First-principles data

SnGe [R-3m], -2% biaxial strain in the (0001) plane / DFT (PBEsol) / density of states within about 0.2 eV of the Fermi level: 0.189 states/eV per atom / mean Fermi velocity: 5.914 10⁵ m/s / energy relative to the unstrained cell: 7.483 meV/atom / mean in-plane stress, positive in tension: -2.005 GPa
L12 Ni₃Ge [Pm3̄m], +1.6% uniaxial deformation along [111], cell otherwise fixed / r2SCAN meta-GGA / lowest optical phonon at the zone centre (negative if imaginary): 157.3 cm⁻¹
Ga5P4As [Imm2] / PET-OMat-S+D3(BJ) (machine-learned potential) / volume: 20.7 Å³/atom
MgBe₂ZnSe₃S [Cm] / r2SCAN meta-GGA / volume: 19.9 Å³/atom